Simulation summary

optB88-vdW gives a neutral vacant Sb site in AlSbSe4 [C2/m] (36-atom cell, from the pure elements) (remark: doubtful: it includes the strain energy of another functional's geometry) a formation energy E_f of 2.1 eV.

GGA-PBEsol gives a neutral Rh vacancy (14-fold site) in Rh3CuAl2 [P4/mmm] (24-atom cell, from the pure elements) a formation energy E_f of 2.2 eV.

vdW-DF-cx predicts that a neutral vacant Au site (13-fold site) in Au4CuGa2 [Pbam] (28-atom cell, from the pure elements) (remark: doubtful: it includes the strain energy of another functional's geometry) has a formation energy E_f of 0.9 eV.

HSE gives a neutral vacant Sr site (site 2 of 2) in Sr5Cu2O8 [I4/mmm] (45-atom cell, from the pure elements) (remark: doubtful: it includes the strain energy of another functional's geometry) a formation energy E_f of 8.4 eV.

GGA-PBEsol gives a neutral vacant Zr site in Zr2Cu2Zn [P4/mbm] (30-atom cell, from the pure elements) a formation energy E_f of 2.7 eV.

LDA predicts that a neutral vacant Ga site (next to 1 In and 3 Te) in InGa2TeSe2 [P3m1] (48-atom cell, from the pure elements) (remark: doubtful: it includes the strain energy of another functional's geometry) has a formation energy E_f of 2.1 eV.

GGA-PBEsol predicts that a neutral Al vacancy in HfPtAl [P31m] (27-atom cell, from the pure elements) has a formation energy E_f of 2.6 eV.

SevenNet-l3i5 (machine-learned potential) predicts that a neutral vacant Zn site (site 2 of 6) in Zn2SSe [Pm] (24-atom cell, from the pure elements) has a formation energy E_f of 3.5 eV.

PET-MAD-S 1.6 (machine-learned potential) predicts that a neutral Ga vacancy (5-fold site) in LaRhGa6 [P4/mmm] (32-atom cell, from the pure elements) has a formation energy E_f of 0.8 eV.

MACE-MPA-0 (machine-learned potential) gives neutral antisite Co on the Si sublattice (next to 5 Co, 2 Fe and 6 Si) in FeCo3Si4 [R3] (32-atom cell, from the pure elements) a formation energy E_f of 1.8 eV.

r²SCAN predicts that neutral antisite Ga on the Pt sublattice in Mg3Pt2PdGa3 [P31m] (27-atom cell, from the pure elements) has a formation energy E_f of 1.7 eV.

GGA-PBEsol predicts that neutral antisite Ru on the P sublattice (next to 8 Ru and 1 Ti) in TiRu3P2 [Pmc21] (24-atom cell, from the pure elements) has a formation energy E_f of 3.7 eV.

r2SCAN+SOC gives a neutral vacant Sb site (next to 3 Sc and 3 Y) in Y5Sc3Sb8 [R-3m] (32-atom cell, from the pure elements) (remark: doubtful: it includes the strain energy of another functional's geometry) a formation energy E_f of 3.4 eV.

r²SCAN gives neutral antisite Mo on the Nb sublattice (next to 4 Mo and 4 Nb) in Nb2VMo [F-43m] (32-atom cell, from the pure elements) a formation energy E_f of -0.3 eV.

rVV10 gives a neutral Mg vacancy in BaMgSiS4 [P21/m] (28-atom cell, from the pure elements) (remark: doubtful: it includes the strain energy of another functional's geometry) a formation energy E_f of 3.8 eV.

r2SCAN+D3(BJ)-ATM predicts that a neutral vacant Cd site (site 5 of 5) in Cd5ZnSe4Te2 [Cm] (36-atom cell, from the pure elements) has a formation energy E_f of 3.3 eV.

HSE predicts that a neutral Mn vacancy in cotunnite-type MnF2 [Pnma] (24-atom cell, Mn-rich) (remark: not the ground state; doubtful: it includes the strain energy of another functional's geometry) has a formation energy E_f of 5.4 eV.

r²SCAN predicts that a neutral Sr vacancy (12-fold site) in SrYO [P-1] (36-atom cell, from the pure elements) has a formation energy E_f of 1.1 eV.

optB88-vdW predicts that a neutral Sn vacancy in Cd2SnO4 [Pbam] (28-atom cell, from the pure elements) (remark: doubtful: it includes the strain energy of another functional's geometry) has a formation energy E_f of 10.5 eV.

r²SCAN predicts that neutral antisite Co on the Pd sublattice in TiCoPdGa [I-4m2] (32-atom cell, from the pure elements) has a formation energy E_f of 0.4 eV.

GAM gives neutral antisite Se on the W sublattice (next to 4 S and 2 Se) in W2S3Se [Imm2] (24-atom cell, from the pure elements) (remark: doubtful: it includes the strain energy of another functional's geometry) a formation energy E_f of 5.6 eV.

GGA-PBEsol gives a neutral Li interstitial in MgHgTe2 [P-4m2] (32-atom cell, from the pure elements) (remark: doubtful) a formation energy E_f of -0.7 eV.

GGA-PBEsol predicts that a neutral vacant Zn site (next to 2 Se and 2 Te) in Zn4SSe2Te [Amm2] (32-atom cell, from the pure elements) has a formation energy E_f of 2.1 eV.

LDA gives neutral antisite Si on the Ge sublattice (site 5 of 7) in Ge7Si [P21/m] (64-atom cell, Ge-rich) (remark: doubtful: it includes the strain energy of another functional's geometry) a formation energy E_f of -0.1 eV.